amorphous InGaZnO4 of low density (5.24 g/cm³), O vacancy holding one H (charge 0; as H on metal; the missing O was bonded to 1 Ga and 2 Zn; nearest metals Ga at 1.8 Å, Zn at 1.9 Å, Zn at 2.1 Å, Zn at 2.8 Å and Zn at 3.8 Å)
functional: r²SCAN
remark: not checked against measurements; a learned potential made the glass; it may ionize in a larger cell; this form is never the stable one in HSE06
rms EPR linewidth ΔB_rms (whole pattern, In, Ga and H hyperfine structure): 54.8 mT
standard deviation of the full EPR spectrum due to In, Ga and H hyperfine splittings excluding the largest-contributing nucleus: 12.0 mT
spin participation ratio (as a fraction of a cell of about 170 atoms): 0.049

In2O3 with an amorphous structure, O atom (neighbours In at 2.04 Å (which has 5 O), In at 2.12 Å (6 O), In at 2.13 Å (5 O); 2.6 Å from the defect) at an O vacancy (charge +2; the missing O was bonded to 4 In; nearest metals In at 2.3 Å, In at 2.5 Å, In at 2.5 Å, In at 2.6 Å and In at 3.1 Å), broadened by 1 eV, energy scale aligned to the experimental peak of ZnO
functional: LAK with a full core hole on r²SCAN geometries
remark: not checked against measurements; a learned potential made the glass
oxygen K-edge photoabsorption cross section at peak 1 of 3: 1.00 Mb
O K-edge XAS peak cross-section (peak 2 of 3): 0.75 Mb
O K-edge XANES peak cross-section (peak 3 of 3): 0.41 Mb

a-Si3N4 slab terminated by NH2 (4.3 nm⁻²) and NH (4.3 nm⁻²), reaction [C4H11O3Si]* + Mo(CO)6 → [C4H11O3Si]Mo(CO)5* + CO at a full inhibitor layer of butyltrihydroxysilane (bound by Si(nBu)(OH)3 + NH2* → SiC4H11O3* + NH3; 3.4 per nm²), less one molecule per cell,, slab cell with a surface area of 1.16 nm²
functional: ωB97M-V//r²SCAN+rVV10
remark: not checked against measurements; its edge-sharing tetrahedra may be unusually reactive; one patch of a glass that a learned potential made; the reference layer relaxed to a lower form; the slab has a lower form
ΔE, separated reactants → adsorbed products: -0.05 eV

gas-phase dissociative ionization e⁻ + Ge(tBu)Cl3 → GeCl3 + tBu⁺ + 2 e⁻
functional: r²SCAN-D4//ωB97X-D3(BJ)
remark: not checked against measurements
0 K thermochemical limit for the reaction: 9.54 eV

porous organosilicate glass (SiCOH) with two methyl groups to three Si (modelled as Si27C18O45H54), one Kr atom, at one cell's lowest site, centred 2.85 Å from the nearest atom of the undisturbed glass, closest contact Kr to H 3.07 Å
functional: r²SCAN on r²SCAN+rVV10 geometries
remark: not checked against measurements; the glass is a bond-switching model
solution energy (relative to the free gas, negative if bound): -0.07 eV

Mo(CH3C(CH2)(CH3)N)((CH3)3CN) adsorbed on Mo(111)
functional: rev-vdW-DF2
net atoms-in-molecules (AIM) charge of the adsorbate: -1.64 e
adsorption-induced work function change at a coverage of one adsorbate per 1.55 nm²: -0.61 eV
largest harmonic frequency of the adsorbed species: 3005 1/cm

cleavage of the SiBr2I–H bond in gas-phase SiHBr2I
functional: ωB97M-V//ωB97X-D3(BJ)
remark: not checked against measurements
BDE at 0 K: 3.68 eV

second transition state in the aqueous oxidation of the Si-H bond of Si-H on the dimer of a nine-atom cage cut from Si(100) and capped with H (a cluster model of silicon) by H2O2, 3 further explicit waters, etchant at 1 mol/L, multistep oxidation; at this point: H-O forms, Si-H breaks and O-O breaks
functional: ωB97M-V/SMD//B3LYP-D4
Si-H Wiberg bond order (bond to the leaving group): 0.70
IAO-derived charge of the silicon center: 0.37 e
charge of the departing H atom in the intrinsic atomic orbital basis: -0.10 e

single gas-phase pair of neutral Mn and Pd atoms, head-on approach along the lowest potential curve found, at the stated c.m. energy
functional: scalar-relativistic MP2
remark: not checked against measurements
classical turning point at 1 eV: 1.820 Å
classical turning point at 30 eV: 1.270 Å
classical turning point at 100 eV: 1.028 Å
classical turning point at 300 eV: 0.810 Å
classical turning point at 1000 eV: 0.602 Å
classical turning point at 3000 eV: 0.4228 Å

free-standing (010) slab of polar orthorhombic (Pca21) ZrO2 with 6 cation layers, polar c axis, 2 O replaced with F (2 F per O) on each face of a 27 Å² surface cell
functional: r²SCAN+rVV10
remark: not checked against measurements; it may have no barrier to the lower form; only metastable
⟨d_bond⟩ in cation layer 1 from the higher-E_vac face: 2.094 Å
⟨d_bond⟩ in cation layer 2 from the higher-E_vac face: 2.150 Å
⟨d_bond⟩ in cation layer 3 from the higher-E_vac face: 2.149 Å
⟨d_bond⟩ in cation layer 4 from the higher-E_vac face: 2.143 Å
⟨d_bond⟩ in cation layer 5 from the higher-E_vac face: 2.144 Å
⟨d_bond⟩ in cation layer 6 from the higher-E_vac face: 2.110 Å

H interstitial in a stack of monoclinic HfO2(010) between two TiN(001) electrodes with 7.5 more O per nm², m-HfO2, interface 1, distance to outer electrode plane 6.6 Å, defect density 9.4×10¹³/cm²
functional: r²SCAN
remark: one site in one model
charge state at the electrode Fermi level: 1 e
number of electrons the electrode gains from the defect, from Bader analysis: 0.36
Bader charge of the H atom: 0.58 e
shortest bond length of the H atom, to O: 0.970 Å

gas-phase reaction Hf(CH3O)3Cp + Si(OH)2(OSiH3)2 → Hf(OSi(OH)(OSiH3)2)(CH3O)2Cp + CH3OH, second reactant: a molecular model of a geminal silanol; surface modeled: silica
functional: PBE0-D3(BJ)//ωB97X-D3(BJ)
remark: not checked against measurements; the saddle lies below the separated products
enthalpy of activation at 298 K (singlet pathway, from separated reactants): -48.5 kJ mol⁻¹

Al (space group No. 225), diffusion of interstitial fluorine
functional: PBEsol on rescaled r²SCAN geometries
remark: not checked against measurements
migration energy for three-dimensional diffusion excluding zero-point energy: 0.52 eV
migration energy E_m for three-dimensional diffusion including r2SCAN ZPE: 0.52 eV

InCl3 adsorbate on a bare germanium (100) substrate, p(2×2) buckled-dimer surface, associative (non-dissociative) adsorption at 0.78 nm⁻²
functional: r²SCAN+rVV10
remark: partly dissociated, with a bond stretched by over 18%; at best metastable, as a reacted form is lower in r2SCAN+rVV10
shortest bond length between an In atom of the adsorbate and an Ge atom of the surface: 2.59 Å
shortest bond length between an Cl atom of the adsorbate and an Ge atom of the surface: 2.34 Å
largest change in d(In–Cl) from the free to the adsorbed molecule: 0.439 Å

CH2CHCCH* → CHCHCCH* + H* on the Ni/Si-terminated NiSi(010) surface (lattice parameters b < a < c)
functional: harmonic transition-state theory on r²SCAN+rVV10//rev-vdW-DF2
remark: the same calculation in rev-vdW-DF2 missed its lab check on barriers
log10(k_f/s⁻¹) at 200 °C: 4.1
log10(k_f/s⁻¹) at 300 °C: 5.7
log10(k_f/s⁻¹) at 400 °C: 6.9
log10 of the reverse rate constant in s⁻¹ at 300 °C, per site at unit coverages: 4.6
common logarithm of the reaction probability per molecule striking the surface from the gas at 300 °C: 0.0

formation of the GeI2⁺/H⁻ ion pair in electron collisions with free GeHI2 molecules
functional: PBE0-D3(BJ)//ωB97X-D3(BJ)
remark: not checked against measurements
0 K thermochemical limit for the reaction: 9.76 eV

Ru(0001), with a full layer of H in fcc hollows, surface Ru atom (bonded to 3 H and 9 Ru, and to N of the adsorbate; 0.1 Å above the adsorbate-free surface's top heavy atom) beside intact adsorbed 1,2,4-triazole, coverage 0.99 per nm²
functional: r²SCAN on r²SCAN+rVV10 geometries
ground-state Bader charge of Ru: 0.30 e
Bader charge on Ru in the core-hole state, including the charge of the hole: -0.01 e

hexagonal GaN, platinum atom occupying a gallium lattice site, total spin moment of 1 μB in the +2 charge state and 2 μB in the +1 charge state
functional: DD-r²SCAN + one-dimensional multiphonon theory with HSE06 coupling
remark: such values missed their lab check badly, and real capture can be far faster
hole capture cross section by direct multiphonon emission at room temperature for the defect in charge state +1: 1.6e-16 cm²

hcp Ru(0001) / Ti-terminated Mn5Si3-type Ti5Si3(10-10) junction, bottom-up sequence, lattice matching 17:3 (surface cells), largest strain 2.5%, in-plane rotation of close-packed rows 13° per successive crystal
functional: r²SCAN + Landauer transport
remark: this method missed its lab check on sharp joins of pure metals; an idealized interface
specific resistance: 2.71 fΩ m²
mean electron reflection probability for incidence from the lower Ru: 87.3 %
mean electron reflection probability for incidence from the upper Ti5Si3: 27.9 %
area-normalized Landauer conductance: 0.2124 ×10¹⁵ S/m²

H-terminated 4H-SiC(0001) with bilayer steps, reaction CH4(g) + H* → CH3* + H2(g) (exchange with a surface group; the two bonds swap partners) at a surface C atom at a step's edge, lateral cell area of 2.62 nm²
functional: r²SCAN+rVV10
zero-point vibrational energy (ZPVE) correction to the adsorption energy of the reactant before it reacts: 0.03 eV
zero-point energy correction to the reaction energy from the separated reactants to the separated products: -0.18 eV

elementary step OC(O)CFO* + * → OC(O)CO* + F* on Cu(111)
functional: harmonic transition-state theory on optB88-vdW//rev-vdW-DF2
remark: the same calculation in rev-vdW-DF2 missed its lab check on barriers
log10(k_f/s⁻¹) at 200 °C: 2.3
log10(k_f/s⁻¹) at 300 °C: 4.1
log10(k_f/s⁻¹) at 400 °C: 5.4
log10 of the reverse rate constant in s⁻¹ at 300 °C, per site at unit coverages: 7.9

substitutional nitrogen impurity (N_O) in amorphous In-Ga-Zn-O of composition In:Ga:Zn = 4:1:1, site: O, original coordination: 4 In (2.05, 2.18, 2.26, 2.46 Å)
functional: HISS
remark: a learned potential made the glass; not checked against measurements, and a related check on crystals missed; a single hole may be bound too weakly; one site in one model
effective two-electron correlation energy (U_eff): 0.78 eV

gas-phase formation of the bare Cd⁺ ion via e⁻ + Cd(OH) → Cd⁺ + OH + 2e⁻
functional: B2GP-PLYP-D3(BJ)//ωB97X-D3(BJ)
remark: not checked against measurements
0 K thermochemical limit for the reaction: 10.17 eV

α-quartz SiO2 (space group No. 154), oxygen self-interstitial paired with a tin atom occupying a silicon lattice site, charge state 0
functional: r²SCAN
remark: such values missed their lab check
initial-state Si 2p core-level shift ΔE_B with respect to the perfect crystal for the atom at 3.0 Å from the defect centre: -0.21 eV
initial-state O 1s core-level shift ΔE_B with respect to the perfect crystal for the atom at 3.0 Å from the defect centre: -0.11 eV
initial-state O 1s core-level shift ΔE_B with respect to the perfect crystal for the atom at 3.1 Å from the defect centre: -0.07 eV
initial-state O 1s core-level shift ΔE_B with respect to the perfect crystal for the atom at 3.2 Å from the defect centre: 0.27 eV
initial-state O 1s core-level shift ΔE_B with respect to the perfect crystal for the atom at 3.5 Å from the defect centre: 0.15 eV
initial-state Si 2p core-level shift ΔE_B with respect to the perfect crystal for the atom at 3.6 Å from the defect centre: -0.01 eV